Computed values

Within PBEsol, Pd2Al3 (P-3m1) (D513 structure, in shear on (10-11) along [-12-10], other stresses relaxed) (remark: the indices depend on the axes' setting, which may be turned 180° about c from the usual one) is found to have a shear stress (true) at 1.4% applied shear strain of 1.05 GPa, a shear stress (true) at 3.5% applied shear strain of 2.59 GPa, a shear stress (true) at 7% applied shear strain of 4.95 GPa, a shear stress (true) at 10.5% applied shear strain of 7.19 GPa, a shear stress (true) at 14% applied shear strain of 9.16 GPa and a shear stress (true) at 17.5% applied shear strain of 10.8 GPa. cubic CoSi<sub>2</sub> (Fm-3m, no. 225) (fluorite-type, (001)[110] shear at a fixed equitriaxial tension of 2 GPa, other stresses relaxed, stresses and strains counted from the hydrostatic state) was studied in r²SCAN (remark: the structure may change to another form before the highest stress; past the first instability in r2SCAN), where its shear stress (true) at 31.5% applied shear strain equals 25.9 GPa, its shear stress (true) at 35% applied shear strain equals 27.7 GPa, its shear stress (true) at 38.5% applied shear strain equals 28.3 GPa, its shear stress (true) at 40.2% applied shear strain equals 28.0 GPa and its shear stress (true) at 42% applied shear strain equals 16.9 GPa. cubic ZrN (Fm-3m, no. 225) (pure shear stress on the (001) plane in the [100] direction) was studied in r²SCAN, where its shear stress (true) at 21% applied shear strain equals 27.0 GPa, its shear stress (true) at 24.5% applied shear strain equals 29.9 GPa, its shear stress (true) at 28% applied shear strain equals 31.5 GPa, its shear stress (true) at 30.4% applied shear strain equals 31.9 GPa, its shear stress (true) at 31.5% applied shear strain equals 31.8 GPa and its shear stress (true) at 33.2% applied shear strain equals 31.2 GPa. Within PBEsol, an ordered alloy formed by replacing 1 out of every 4 Al atoms with Y in AlN (P6<sub>3</sub>mc, no. 186) (wurtzite-type, uncharged Al<sub>3</sub>YN<sub>4</sub> cell with P3m1 symmetry, Y ordered into full (0001) monolayers, shear plane (10-10), shear direction [-12-10], stress-free in all other components) (remark: the cell distorts with no load, and only one orientation of that was followed; a plane has slipped, so the cell is no longer wurtzite) is found to have a shear stress (true) at 21% applied shear strain of 12.9 GPa, a shear stress (true) at 22.8% applied shear strain of 12.7 GPa and a shear stress (true) at 24.5% applied shear strain of 12.3 GPa.